Calculated properties

When adsorbed TaCl5 on rutile TiO2(110) after chlorination to 2.6 terminal plus 2.6 bridging Cl per nm² (coverage 0.87 per nm², intact) is calculated with r2SCAN+rVV10, the deformation energy of the surface is 0.77 eV, the deformation energy of the adsorbate is 0.93 eV, the interaction energy of the deformed adsorbate and surface is -2.77 eV, the nonlocal dispersion term of the adsorption energy is -0.57 eV, the zero-point energy change on adsorption is 0.02 eV and the highest harmonic wavenumber of the adsorbate is 406 cm-1.

When atomic S adsorbed on Si(111), with one H on each top Si atom (coverage 0.87 per nm²) is calculated with r2SCAN+rVV10 (remark: at best metastable, as a reacted form is lower in r2SCAN+rVV10; a bond of the surface opens), the deformation energy of the surface is 2.25 eV, the interaction energy of the deformed adsorbate and surface is -5.30 eV, the nonlocal dispersion term of the adsorption energy is -0.15 eV, the zero-point energy change on adsorption is 0.05 eV and the highest harmonic wavenumber of the adsorbate is 565 cm-1.

We ran r2SCAN+rVV10 on CH4 adsorbed on chlorinated monoclinic HfO2(-111), with 2.3 terminal Cl and 6.9 bridging Cl per nm² (coverage 0.76 per nm², intact) and found that its deformation energy of the surface is 0.00 eV, its deformation energy of the adsorbate is 0.00 eV, its interaction energy of the deformed adsorbate and surface is -0.15 eV, its nonlocal dispersion term of the adsorption energy is -0.10 eV, its zero-point energy change on adsorption is 0.03 eV and its highest harmonic wavenumber of the adsorbate is 3144 cm-1.

We ran r2SCAN+rVV10 on CO2 adsorbed on α-quartz SiO2(0001) with 9.7 geminal silanols per nm² (coverage 0.70 per nm², intact) and found that its deformation energy of the surface is 0.01 eV, its deformation energy of the adsorbate is 0.00 eV, its interaction energy of the deformed adsorbate and surface is -0.27 eV, its nonlocal dispersion term of the adsorption energy is -0.12 eV, its zero-point energy change on adsorption is 0.02 eV and its highest harmonic wavenumber of the adsorbate is 2412 cm-1.

When NH3 adsorbed on fluorinated α-Al2O3(0001), with 15.3 bridging F per nm² (coverage 0.73 per nm², intact) is calculated with r2SCAN+rVV10, the deformation energy of the surface is 0.06 eV, the deformation energy of the adsorbate is 0.00 eV, the interaction energy of the deformed adsorbate and surface is -0.25 eV, the nonlocal dispersion term of the adsorption energy is -0.09 eV, the zero-point energy change on adsorption is 0.04 eV and the highest harmonic wavenumber of the adsorbate is 3589 cm-1.

We ran r2SCAN+rVV10 on H2S adsorbed on GaN(10-10) with one NH2 on each top Ga and one H on each top N (coverage 1.01 per nm², intact) and found that its deformation energy of the surface is 0.04 eV, its deformation energy of the adsorbate is 0.02 eV, its interaction energy of the deformed adsorbate and surface is -0.47 eV, its nonlocal dispersion term of the adsorption energy is -0.14 eV, its zero-point energy change on adsorption is 0.06 eV and its highest harmonic wavenumber of the adsorbate is 2663 cm-1.

When W(CO)6 adsorbate on a bare germanium (100) substrate, p(2×2) buckled-dimer surface (coverage 0.78 per nm², intact) is calculated with r2SCAN+rVV10 (remark: at best metastable, as a reacted form is lower in r2SCAN+rVV10), the deformation energy of the surface is 0.01 eV, the deformation energy of the adsorbate is 0.01 eV, the interaction energy of the deformed adsorbate and surface is -0.53 eV and the nonlocal dispersion term of the adsorption energy is -0.39 eV.

When SiMe3(NHSiMe3) adsorbed on TiN(111), with a full layer of NH in the places of the next N (coverage 0.68 per nm², intact) is calculated with r2SCAN+rVV10 (remark: an idealized termination), the deformation energy of the surface is 0.03 eV, the deformation energy of the adsorbate is 0.08 eV, the interaction energy of the deformed adsorbate and surface is -0.84 eV and the nonlocal dispersion term of the adsorption energy is -0.57 eV.

We ran r2SCAN+rVV10 on SiMe3Cl adsorbed on W(110), with half a layer of O in threefold hollows (2×1) (coverage 0.88 per nm², intact) (remark: at best metastable, as a reacted form is lower in r2SCAN+rVV10) and found that its deformation energy of the surface is 0.06 eV, its deformation energy of the adsorbate is 0.05 eV, its interaction energy of the deformed adsorbate and surface is -0.76 eV and its nonlocal dispersion term of the adsorption energy is -0.47 eV.

We ran r2SCAN+rVV10 on H2O on clean Cu2O(111) (coverage 0.81 per nm², intact) and found that its deformation energy of the surface is 0.40 eV, its deformation energy of the adsorbate is 0.03 eV, its interaction energy of the deformed adsorbate and surface is -1.47 eV, its nonlocal dispersion term of the adsorption energy is -0.12 eV, its zero-point energy change on adsorption is 0.11 eV and its highest harmonic wavenumber of the adsorbate is 3765 cm-1.

When Ti(OMe)4 adsorbed on bare NiSi(010), in the setting Pnma, whose b is the shortest axis (coverage 0.89 per nm², intact) is calculated with r2SCAN+rVV10 (remark: partly dissociated, with a bond stretched by over 18%; the thin slab distorts; the surface is metastable, as it has a lower form), the deformation energy of the surface is 0.15 eV, the deformation energy of the adsorbate is 4.24 eV, the interaction energy of the deformed adsorbate and surface is -8.00 eV and the nonlocal dispersion term of the adsorption energy is -0.86 eV.

We ran r2SCAN+rVV10 on Cl2 adsorbed on Ru(0001)-(2×2)-O with 0.25 ML O in hcp hollows (coverage 0.99 per nm², intact) (remark: a lower site may have been missed; at best metastable, as a reacted form is lower in r2SCAN+rVV10) and found that its deformation energy of the surface is 0.00 eV, its deformation energy of the adsorbate is 0.00 eV, its interaction energy of the deformed adsorbate and surface is -0.26 eV, its nonlocal dispersion term of the adsorption energy is -0.13 eV, its zero-point energy change on adsorption is 0.01 eV and its highest harmonic wavenumber of the adsorbate is 509 cm-1.

When H2 on NH-terminated θ-TaN(0001), a complete NH layer occupying the next N sites (coverage 1.12 per nm², intact) is calculated with r2SCAN+rVV10 (remark: an idealized termination), the deformation energy of the surface is 0.00 eV, the deformation energy of the adsorbate is 0.00 eV, the interaction energy of the deformed adsorbate and surface is -0.06 eV, the nonlocal dispersion term of the adsorption energy is -0.04 eV, the zero-point energy change on adsorption is 0.05 eV and the highest harmonic wavenumber of the adsorbate is 4374 cm-1.

When ZnEt2 adsorbed on a free monolayer of MoS2 (coverage 0.72 per nm², intact) is calculated with r2SCAN+rVV10, the deformation energy of the surface is 0.00 eV, the deformation energy of the adsorbate is 0.01 eV, the interaction energy of the deformed adsorbate and surface is -0.52 eV and the nonlocal dispersion term of the adsorption energy is -0.37 eV.

When Mo(CO)6-adsorbed hydroxylated m-ZrO2 (-111) surface, 4.5 bridging OH groups/nm² (coverage 0.75 per nm², intact) is calculated with r2SCAN+rVV10, the deformation energy of the surface is 0.03 eV, the deformation energy of the adsorbate is 0.03 eV, the interaction energy of the deformed adsorbate and surface is -0.78 eV and the nonlocal dispersion term of the adsorption energy is -0.43 eV.